Computed values

CoIr5 in Amm2 was studied in DFT (r2SCAN), where its sizes of spin moments (with spin-orbit coupling, Co) equals 2.10 μB.
CeAc(BO3)2 in C2/c was studied in r²SCAN+U, where its sizes of spin moments (with spin-orbit coupling, Ce) equals 0.94 μB and its net spin moment (with spin-orbit coupling) equals 0.99 μB per formula unit.
Within r²SCAN+rVV10, Cs3Tl2NpCl9 in P-3m1 is found to have a sizes of spin moments (with spin-orbit coupling, Np) of 2.74 μB.
Within r²SCAN+rVV10, AgNpSbS4 in Imma is found to have a sizes of spin moments (with spin-orbit coupling, Np) of 2.79 μB.